First-principles data

We ran r²SCAN on VO2F [Cc] and found that its ε_inf is 4.77, its frequency of the lowest-lying optic mode at the zone centre is 72 1/cm, its max. Gamma-point phonon frequency (incl. LO/TO splitting) is 1054 1/cm, its maximum principal-axis Born charge Z* for V is 7.52 e and its maximum principal refractive index n_max is 2.45.
We ran r²SCAN on NaIrS2 [P63/mmc] and found that its ε_inf is 8.48.
We ran r²SCAN on rhombohedral NaAsF6 [R-3] and found that its ε_inf is 1.85, its frequency of the lowest-lying optic mode at the zone centre is 84 1/cm and its max. Gamma-point phonon frequency (incl. LO/TO splitting) is 745 1/cm.
We ran r²SCAN on ordered Na0.5Li0.5SbTe2 [R-3m] and found that its ε_inf is 15.26, its frequency of the lowest-lying optic mode at the zone centre is 26 1/cm, its max. Gamma-point phonon frequency (incl. LO/TO splitting) is 257 1/cm and its average frequency of the IR-active modes is 44 1/cm.
We ran r²SCAN on LiPaN2 [I41/amd] and found that its ε_inf is 7.52, its frequency of the lowest-lying optic mode at the zone centre is 129 1/cm, its max. Gamma-point phonon frequency (incl. LO/TO splitting) is 735 1/cm, its wavenumber of the lowest infrared-active vibration is 214 1/cm and its Δn(0) is 1.15.
When alphaII-VO(PO4) is calculated with r²SCAN, the ε_inf is 4.25, the frequency of the lowest-lying optic mode at the zone centre is 125 1/cm and the max. Gamma-point phonon frequency (incl. LO/TO splitting) is 1224 1/cm.
We ran r²SCAN on K2GeCl6 [P63mc] and found that its ε_inf is 2.84, its frequency of the lowest-lying optic mode at the zone centre is 3 1/cm, its max. Gamma-point phonon frequency (incl. LO/TO splitting) is 341 1/cm and its average frequency of the IR-active modes is 80 1/cm.
We ran r²SCAN on Li2TlYO4 [I-4m2] and found that its ε_inf is 4.93, its lowest optical phonon frequency is 42 1/cm, its max. Gamma-point phonon frequency (incl. LO/TO splitting) is 615 1/cm and its Li vibrational wavenumber (in phase with its own images) is 260 1/cm.
When anticotunnite Li2S is calculated with r²SCAN, the ε_inf is 4.09, the frequency of the lowest-lying optic mode at the zone centre is 82 1/cm, the max. Gamma-point phonon frequency (incl. LO/TO splitting) is 499 1/cm, the wavenumber of the lowest infrared-active vibration is 134 1/cm and the Δn(0) is 0.69.
When Na3VO4 [R3c] is calculated with r²SCAN, the ε_inf is 2.82, the lowest optical phonon frequency is 41 1/cm, the max. Gamma-point phonon frequency (incl. LO/TO splitting) is 901 1/cm and the inverse effective dielectric constant (1/ε∞ − 1/ε_0) is 0.226.
When Bi2WO6 [Aea2] is calculated with r²SCAN, the ε_inf is 5.67, the frequency of the lowest-lying optic mode at the zone centre is -34 1/cm and the max. Gamma-point phonon frequency (incl. LO/TO splitting) is 990 1/cm.
We ran HSE on BaHgO2 [P-6m2] and found that its ε_inf is 3.36, its frequency of the lowest-lying optic mode at the zone centre is 80 1/cm and its max. Gamma-point phonon frequency (incl. LO/TO splitting) is 723 1/cm.
We ran r²SCAN on KI [P63/mmc] and found that its ε_inf is 2.30, its frequency of the lowest-lying optic mode at the zone centre is 31 1/cm, its max. Gamma-point phonon frequency (incl. LO/TO splitting) is 139 1/cm and its average frequency of the IR-active modes is 103 1/cm. As measured, KI (Fm-3m) has an electronic permittivity of 2.65 (square of refractive index).
We ran r²SCAN on Li2CaSiO4 [Pmn21] and found that its ε_inf is 2.82, its frequency of the lowest-lying optic mode at the zone centre is 109 1/cm, its max. Gamma-point phonon frequency (incl. LO/TO splitting) is 1029 1/cm and its average frequency of the IR-active modes is 204 1/cm.
We ran r²SCAN on NaSr3TaO6 [R-3c] and found that its ε_inf is 3.63, its frequency of the lowest-lying optic mode at the zone centre is 94 1/cm and its max. Gamma-point phonon frequency (incl. LO/TO splitting) is 724 1/cm.
When HgC2N3 [P-1] is calculated with r²SCAN, the ε_inf is 3.92.
When PbS [Pnma] is calculated with r²SCAN, the ε_inf is 11.55. Experimentally, PbS (phase not stated) has an electronic permittivity of 17.2 (optical frequency).
We ran r²SCAN on cubic K2SiF6 and found that its ε_inf is 1.86, its lowest optical phonon frequency is 70 1/cm, its max. Gamma-point phonon frequency (incl. LO/TO splitting) is 806 1/cm and its inverse effective dielectric constant (1/ε∞ − 1/ε_0) is 0.335.
When LiCdVO4 [Cmcm] is calculated with r²SCAN, the ε_inf is 3.82, the frequency of the lowest-lying optic mode at the zone centre is 98 1/cm, the max. Gamma-point phonon frequency (incl. LO/TO splitting) is 938 1/cm, the wavenumber of the lowest infrared-active vibration is 101 1/cm and the Δn(0) is 0.50.
We ran r²SCAN on NaSbSe2 [R-3m] and found that its ε_inf is 10.63, its lowest optical phonon frequency is 48 1/cm, its max. Gamma-point phonon frequency (incl. LO/TO splitting) is 207 1/cm, its maximum principal refractive index n_max is 3.59 and its mean Born effective charge Z* of antimony is 5.07 e.
We ran r²SCAN on Na2O [Fm-3m] and found that its ε_inf is 2.84.
When SrSnO3 [R-3c] is calculated with r²SCAN, the ε_inf is 3.96, the frequency of the lowest-lying optic mode at the zone centre is -4 1/cm, the max. Gamma-point phonon frequency (incl. LO/TO splitting) is 767 1/cm and the Δn(0) is 1.77.
When KLi5Se3 [P3m1] is calculated with r²SCAN, the ε_inf is 4.26.
We ran r²SCAN on monoclinic WO3 [P21/c] and found that its ε_inf is 5.33, its frequency of the lowest-lying optic mode at the zone centre is 35 1/cm and its max. Gamma-point phonon frequency (incl. LO/TO splitting) is 1075 1/cm. When it is measured, the electronic permittivity is 5 (300 K).